Simulation summary

| crystal | space group | case | functional | plasma frequency of the Drude term [eV] |
|---|---|---|---|---|
| LiGe | I4_1/amd, #141 | - | r2SCAN, from the optical spectrum | 4.87 |
| GaSi2N2 | P-3m1, #164 | wavelength: 633, thickness: 10 | PBEsol, from the optical spectrum | 5.40 |